DFT results

harmonic transition-state theory on optB88-vdW//rev-vdW-DF2 run on conversion of surface-bound cyclo[CCCH2CH2CH(O)CHCH2CH2] to cyclo[CCCH2CH2CCH(O)CH2CH2] by O adatoms, with OH* as co-product, on Ir(211) (remark: the same calculation in rev-vdW-DF2 missed its lab check on barriers; a lower path, on which other bonds change too, may exist; a much lower path may exist) finished: log10 of the forward rate constant in s⁻¹ (200 °C, per site at unit coverages) = -10.6, log10 of the forward rate constant in s⁻¹ (300 °C, per site at unit coverages) = -6.4, log10 of the forward rate constant in s⁻¹ (400 °C, per site at unit coverages) = -3.5, log10 of the backward rate constant in s⁻¹ (300 °C, per site at unit coverages) = -3.8
HSE06 run on interstitial H in a stack of monoclinic HfO2(010) between TiN(001) electrodes with 7.5 more O per nm², 10.9 Å from the electrode's outer plane at interface 1, in the monoclinic HfO2, 9.4×10¹³ per cm² (remark: one site in one model; only one void was searched; not checked against measurements) finished: formation energy at the electrode's Fermi level (against H2 molecules) = 0.95 eV